formula  space group  system  theory  remark  result
Fe2MnPd  Fm-3m  -  HSE06 hybrid DFT  doubtful: the cells may be in different spin or electronic states, so their differences needn't come from the stated change  density of states within about 0.2 eV of the Fermi level 0.348 states/eV per atom; spin polarisation near the Fermi level -28.57 %; elastic constant C11 -5.71 GPa; elastic constant C12 216.9 GPa; elastic constant C44 -158.0 GPa; largest spin moment on one atom 4.264 μB
SnVMoS6  P3m1  at 4 GPa  HSE06 hybrid DFT  -  density of states within about 0.2 eV of the Fermi level 0.107 states/eV per atom; spin polarisation near the Fermi level 36.11 %; largest spin moment on one atom 1.214 μB